Relaxed structures from a DFT study of Cu on Ga's site next to N on As's site in GaAs (F-43m)

They can include metastable forms, forms that only their symmetry keeps from distorting, and reference structures, such as a clean host or a free molecule. Many lattices were held, and may come from another functional. Learned potentials proposed many of the starting structures, and made any amorphous part.

A supercell with the defect (31 As, 1 Cu, 31 Ga and 1 N atoms, charge -2), relaxed in r2SCAN:
64
Lattice="0 0 -11.3358 11.3362 0 0 0 -11.3362 0" pbc="T T T"
As 1.416 -9.97 -9.971
As 1.396 -4.174 -10.012
As 4.198 -1.416 -9.973
As 9.993 -1.427 -10.002
As 7.095 -9.93 -9.917
As 4.239 -7.076 -9.93
As 9.93 -7.088 -9.928
As 7.075 -4.241 -9.923
Ga -0.001 -8.527 -8.526
Ga 5.666 -8.496 -8.504
Ga 8.506 -5.662 -8.506
Ga 2.814 -5.62 -8.547
Ga 0.002 -2.828 -8.506
Ga 5.646 -2.813 -8.523
Ga 2.83 -0.002 -8.506
Ga 8.548 -0.015 -8.531
As 4.253 -9.93 -7.075
As 9.94 -9.936 -7.077
As 1.415 -7.082 -7.086
As 7.089 -7.086 -7.081
As 9.929 -4.251 -7.073
As 4.247 -4.241 -7.094
As 1.422 -1.42 -7.064
As 7.1 -1.427 -7.069
Ga 8.509 -8.509 -5.661
Ga 5.664 -5.662 -5.664
Ga 2.826 -8.538 -5.633
Ga 0.051 -5.605 -5.605
Ga 2.8 -2.891 -5.624
Ga 8.573 -2.796 -5.597
Ga 11.289 -0.052 -5.61
Ga 5.638 -0.015 -5.622
As 1.418 -10.002 -4.179
As 7.093 -9.936 -4.23
As 4.242 -7.088 -4.241
As 9.924 -7.07 -4.245
As 7.097 -4.251 -4.241
As 4.168 -1.427 -4.177
As 1.328 -4.111 -4.13
As 10.06 -1.52 -4.111
Ga 2.781 -5.615 -2.901
Ga 8.56 -0.052 -2.882
Ga 5.644 -8.527 -2.835
Ga 11.334 -8.513 -2.836
Ga 8.565 -5.605 -2.782
Ga 5.665 -2.828 -2.832
Ga 2.614 -0.221 -2.579
Cu 0.295 -2.52 -2.539
As 10.04 -4.111 -1.505
As 4.199 -9.97 -1.418
As 9.991 -10.002 -1.417
As 1.407 -7.06 -1.427
As 7.084 -7.082 -1.419
As 4.158 -4.174 -1.438
As 7.106 -1.42 -1.412
N 1.514 -1.313 -1.319
Ga 2.609 -2.578 -0.226
Ga 0.255 -0.221 -0.22
Ga 11.269 -5.615 -0.053
Ga 2.82 -8.499 -0.014
Ga 8.538 -8.538 -0.008
Ga 5.623 -5.62 -0.019
Ga 8.546 -2.891 -0.034
Ga 5.665 -0.002 -0.004

A supercell with the defect (31 As, 1 Cu, 31 Ga and 1 N atoms, charge -2), relaxed in HSE06:
64
Lattice="0 0 -11.3358 11.3362 0 0 0 -11.3362 0" pbc="T T T"
As 1.417 -9.969 -9.971
As 1.398 -4.172 -10.014
As 4.201 -1.416 -9.969
As 9.998 -1.425 -10.007
As 7.096 -9.929 -9.919
As 4.24 -7.075 -9.929
As 9.93 -7.089 -9.927
As 7.075 -4.24 -9.923
Ga 0.002 -8.527 -8.526
Ga 5.666 -8.499 -8.504
Ga 8.504 -5.664 -8.507
Ga 2.813 -5.62 -8.547
Ga 0 -2.83 -8.507
Ga 5.647 -2.815 -8.521
Ga 2.83 -0.003 -8.504
Ga 8.551 -0.015 -8.535
As 4.25 -9.929 -7.074
As 9.939 -9.933 -7.079
As 1.416 -7.084 -7.086
As 7.086 -7.086 -7.082
As 9.925 -4.251 -7.075
As 4.244 -4.24 -7.094
As 1.418 -1.419 -7.066
As 7.098 -1.422 -7.073
Ga 8.506 -8.509 -5.663
Ga 5.662 -5.663 -5.665
Ga 2.823 -8.541 -5.627
Ga 0.049 -5.611 -5.611
Ga 2.795 -2.89 -5.624
Ga 8.568 -2.793 -5.603
Ga 5.635 -0.015 -5.621
Ga 11.286 -0.049 -5.612
As 1.417 -10.006 -4.174
As 7.089 -9.933 -4.231
As 4.242 -7.089 -4.24
As 9.921 -7.072 -4.248
As 7.096 -4.252 -4.245
As 4.164 -1.426 -4.175
As 1.328 -4.122 -4.141
As 10.049 -1.518 -4.121
Ga 2.781 -5.617 -2.902
Ga 8.559 -0.05 -2.885
Ga 5.644 -8.526 -2.832
Ga 11.334 -8.512 -2.836
Ga 8.559 -5.611 -2.783
Ga 5.664 -2.831 -2.834
Ga 2.619 -0.22 -2.569
Cu 0.306 -2.514 -2.524
As 10.029 -4.122 -1.503
As 4.201 -9.967 -1.417
As 9.996 -10.006 -1.417
As 1.406 -7.06 -1.427
As 7.084 -7.084 -1.417
As 4.157 -4.173 -1.436
As 7.104 -1.419 -1.415
N 1.541 -1.294 -1.298
Ga 2.614 -2.571 -0.223
Ga 0.268 -0.221 -0.22
Ga 11.269 -5.617 -0.05
Ga 2.821 -8.498 -0.012
Ga 8.543 -8.541 -0.01
Ga 5.624 -5.62 -0.019
Ga 8.545 -2.889 -0.035
Ga 5.667 -0.002 -0.003

A supercell with the defect (31 As, 1 Cu, 31 Ga and 1 N atoms, charge -2), relaxed in PBEsol:
64
Lattice="0 0 -11.3358 11.3362 0 0 0 -11.3362 0" pbc="T T T"
As 1.415 -9.975 -9.976
As 1.392 -4.171 -10.019
As 4.194 -1.419 -9.976
As 9.995 -1.427 -10.005
As 7.095 -9.931 -9.917
As 4.238 -7.076 -9.931
As 9.931 -7.086 -9.93
As 7.076 -4.24 -9.926
Ga 0 -8.529 -8.527
Ga 5.666 -8.497 -8.504
Ga 8.504 -5.663 -8.508
Ga 2.812 -5.619 -8.549
Ga 0.003 -2.828 -8.504
Ga 5.648 -2.811 -8.522
Ga 2.831 -0.003 -8.506
Ga 8.55 -0.015 -8.531
As 4.253 -9.931 -7.075
As 9.943 -9.939 -7.073
As 1.415 -7.081 -7.085
As 7.088 -7.085 -7.082
As 9.928 -4.252 -7.073
As 4.244 -4.24 -7.094
As 1.422 -1.419 -7.063
As 7.106 -1.428 -7.064
Ga 8.507 -8.51 -5.663
Ga 5.662 -5.663 -5.666
Ga 2.827 -8.539 -5.631
Ga 0.051 -5.603 -5.603
Ga 2.797 -2.892 -5.621
Ga 8.579 -2.798 -5.59
Ga 11.287 -0.058 -5.603
Ga 5.639 -0.015 -5.62
As 1.418 -10.003 -4.177
As 7.097 -9.938 -4.228
As 4.24 -7.086 -4.24
As 9.922 -7.069 -4.248
As 7.096 -4.252 -4.242
As 4.164 -1.426 -4.174
As 1.31 -4.091 -4.118
As 10.079 -1.544 -4.09
Ga 2.775 -5.611 -2.907
Ga 8.566 -0.058 -2.883
Ga 5.643 -8.529 -2.834
Ga 11.334 -8.51 -2.835
Ga 8.567 -5.603 -2.782
Ga 5.666 -2.828 -2.832
Ga 2.609 -0.226 -2.578
Cu 0.32 -2.503 -2.514
As 10.053 -4.092 -1.524
As 4.194 -9.975 -1.419
As 9.992 -10.004 -1.415
As 1.406 -7.056 -1.429
As 7.085 -7.081 -1.419
As 4.151 -4.171 -1.442
As 7.107 -1.419 -1.412
N 1.505 -1.319 -1.328
Ga 2.601 -2.577 -0.232
Ga 0.255 -0.226 -0.225
Ga 11.264 -5.612 -0.059
Ga 2.819 -8.499 -0.015
Ga 8.539 -8.539 -0.006
Ga 5.62 -5.619 -0.022
Ga 8.549 -2.892 -0.037
Ga 5.665 -0.003 -0.003

A supercell with the defect (31 As, 1 Cu, 31 Ga and 1 N atoms, charge -2), relaxed in RPBE:
64
Lattice="0 0 -11.3358 11.3362 0 0 0 -11.3362 0" pbc="T T T"
As 1.411 -9.969 -9.972
As 1.395 -4.174 -10.016
As 4.197 -1.422 -9.973
As 9.991 -1.424 -10.005
As 7.095 -9.931 -9.916
As 4.239 -7.076 -9.931
As 9.93 -7.088 -9.93
As 7.074 -4.241 -9.924
Ga 0 -8.526 -8.524
Ga 5.664 -8.497 -8.506
Ga 8.503 -5.665 -8.509
Ga 2.81 -5.618 -8.549
Ga 0.001 -2.828 -8.503
Ga 5.65 -2.808 -8.52
Ga 2.83 -0.001 -8.506
Ga 8.55 -0.017 -8.531
As 4.254 -9.931 -7.075
As 9.942 -9.938 -7.073
As 1.416 -7.081 -7.084
As 7.087 -7.087 -7.083
As 9.927 -4.255 -7.075
As 4.246 -4.241 -7.095
As 1.423 -1.418 -7.063
As 7.106 -1.427 -7.064
Ga 8.506 -8.51 -5.664
Ga 5.661 -5.665 -5.667
Ga 2.824 -8.541 -5.631
Ga 0.054 -5.606 -5.605
Ga 2.796 -2.895 -5.623
Ga 8.576 -2.799 -5.594
Ga 11.282 -0.059 -5.605
Ga 5.639 -0.017 -5.62
As 1.419 -10.004 -4.18
As 7.096 -9.938 -4.228
As 4.24 -7.088 -4.24
As 9.92 -7.069 -4.25
As 7.095 -4.255 -4.243
As 4.165 -1.424 -4.178
As 1.307 -4.096 -4.12
As 10.075 -1.549 -4.095
Ga 2.775 -5.612 -2.909
Ga 8.565 -0.059 -2.888
Ga 5.646 -8.526 -2.833
Ga 11.333 -8.51 -2.837
Ga 8.565 -5.605 -2.78
Ga 5.667 -2.828 -2.833
Ga 2.619 -0.216 -2.584
Cu 0.324 -2.501 -2.51
As 10.05 -4.096 -1.527
As 4.198 -9.969 -1.423
As 9.99 -10.004 -1.416
As 1.406 -7.056 -1.429
As 7.085 -7.081 -1.417
As 4.154 -4.174 -1.439
As 7.107 -1.418 -1.412
N 1.521 -1.306 -1.313
Ga 2.612 -2.584 -0.222
Ga 0.25 -0.216 -0.215
Ga 11.261 -5.612 -0.059
Ga 2.818 -8.498 -0.015
Ga 8.539 -8.541 -0.01
Ga 5.62 -5.618 -0.024
Ga 8.547 -2.895 -0.038
Ga 5.664 -0.002 -0.004
